crystal & case & theory & remark & reaction enthalpy at 298 K [eV] \\
\hline
reaction Ru(dmpd)2(g) + 4 chd(g) → Ru(s) + 4 cyclo[CH2CH2CH2CH2CHCH](g) + 7/3 C6H6(g) & chd: 1,3-cyclohexadiene, dmpd: 2,4-dimethylpentadienyl & ωB97M(2) with measured sublimation enthalpies & the same calculation in ωB97M-V missed its lab check & -3.96 \\
the reaction MoO2Br2(g) + 1/2 chd(g) → Mo(s) + 1/3 C6H6(g) + CO2(g) + 2 HBr(g) & chd: 1,3-cyclohexadiene & ωB97M-V with measured sublimation enthalpies & this method missed its lab check & -0.40 \\